Within DFT-r2SCAN, Ni2SiGe in Fm-3m, cubic (pressure: 12 GPa) (remark: without LO-TO splitting) is found to have a highest zone-center phonon frequency of 264 cm-1.
Within PET-OMat-S (machine-learned potential), Sr3CuRuO6 (strontium copper ruthenium oxide) in C2/c, monoclinic (remark: without LO-TO splitting) is found to have a highest zone-center phonon frequency of 604 cm-1.
Within PET-OMAD-S (machine-learned potential), PbSn2ZnS4 (lead tin zinc sulfide) in P2/m, monoclinic (remark: without LO-TO splitting) is found to have a highest zone-center phonon frequency of 247 cm-1.
the Au-Ag-Sn compound Au2Ag4Sn3 in P-1, triclinic was studied in PET-OMAD-S (machine-learned potential) (remark: without LO-TO splitting), where its highest zone-center phonon frequency equals 145 cm-1.
chromium diarsenide (CrAs2) in Pa-3, cubic was studied in PET-OMat-S (machine-learned potential) (remark: without LO-TO splitting), where its highest zone-center phonon frequency equals 223 cm-1.
CoCuAl2 in P4/mmm was studied in BEEF-vdW (remark: without LO-TO splitting), where its highest zone-center phonon frequency equals 359 cm-1.
the Fe-Pt-Pd compound Fe4PtPd3 in P4/mmm, tetragonal was studied in EAM (force field) (remark: without LO-TO splitting), where its highest zone-center phonon frequency equals 242 cm-1.
Within DFT-HSE06, the Mn-Pt-Au compound Mn2Pt3Au3 in Pmmm, orthorhombic (remark: without LO-TO splitting) is found to have a highest zone-center phonon frequency of 190 cm-1.
the Co-Cu compound CoCu6 in Fmmm, orthorhombic was studied in EAM (force field) (remark: doubtful: it relaxed to a cell whose proportions differ from the given one's by over 8%; without LO-TO splitting), where its highest zone-center phonon frequency equals 263 cm-1.
Within MACE-MPA-0 (machine-learned potential), Sc3GaO in Pm-3m (remark: without LO-TO splitting) is found to have a highest zone-center phonon frequency of 433 cm-1.
Within PET-OMat-S (machine-learned potential), the Y-Co-Al-Ga compound YCoAlGa in Cmc2_1, orthorhombic (remark: without LO-TO splitting) is found to have a highest zone-center phonon frequency of 302 cm-1.
ZrW2CrN2 (zirconium tungsten chromium nitride) in P4mm, tetragonal was studied in MACE-MPA-0 (machine-learned potential) (remark: without LO-TO splitting), where its highest zone-center phonon frequency equals 631 cm-1.
C4H4BI3N2 in P-1, triclinic was studied in rVV10 (remark: without LO-TO splitting), where its highest zone-center phonon frequency equals 3141 cm-1.
the Co-Pd compound Co3Pd2 in P4/mmm, tetragonal was studied in MACE-MPA-0 (machine-learned potential) (remark: without LO-TO splitting), where its highest zone-center phonon frequency equals 213 cm-1.
GaAl6NAs6 in Cm, monoclinic was studied in MACE-MPA-0 (machine-learned potential) (remark: without LO-TO splitting), where its highest zone-center phonon frequency equals 589 cm-1.
Within DFT-PBEsol, PdNb2O6 (palladium niobium oxide) in C2/m, monoclinic (remark: without LO-TO splitting) is found to have a highest zone-center phonon frequency of 803 cm-1.